{"formula": "Ge, doped with 10^20 cm⁻³ Ga, grown at 700 °C", "xc": "VASP (PBEsol)", "log10 of the hole concentration in cm⁻³": 20.00, "acceptor level EA [eV]": 0.00790, "chemical-potential supersaturation [eV]": -0.580}
{"formula": "GaZn₂Se₃I", "sg": "P1", "xc": "the study of doping limits (r²SCAN+rVV10, against HSE06's band edges)", "p-type doping limit above the VBM [eV]": 0.62, "n-type doping limit below the CBM [eV]": 1.08, "min(n-type doping limit below CBM, p-type doping limit above VBM) [eV]": 0.62}
{"formula": "Cs2Zr11NbTe8", "sg": "Cmmm", "xc": "DFT-r2SCAN", "magnetization M [μ_B/atom]": 0.00}
{"formula": "LuFe2Si2", "sg": "I4/mmm", "case": "(001) surface", "xc": "DFT-r2SCAN", "remark": "on (001), nearest to Lu and Si", "Ea(NH₃* dissociation, r2SCAN) [eV]": 0.67, "ETS for NH₃ dissociation in r2SCAN [eV]": -0.42, "adsorption energy ΔE_ads of NH₃ dissociated into neighboring fragments, calculated with r2SCAN [eV]": -1.18}
{"formula": "crystal of Cu₂O grown at anion share 1 and a temperature of 650 °C, with lithium doping of 10^15.2 per cm³", "xc": "HSE06 defect energies in mass-action equilibrium", "remark": "an upper limit", "log10 of the number of compensating elementary charges per cm³": 12}
{"formula": "GdCs₅O₄", "sg": "I4̄", "xc": "DFT-r2SCAN", "atomic volume [Å3/atom]": 34.0}
{"formula": "zircon-type ZrSiO₄", "xc": "DD-r²SCANH with spin-orbit coupling", "theoretical E_gap [eV]": 7.71, "expt.": "band gap = 6.5 eV (body-centred tetragonal, approximate)"}
{"formula": "AcCsTe₂", "sg": "R3̄m", "xc": "DFT-HSE06", "theoretical E_gap [eV]": 2.52}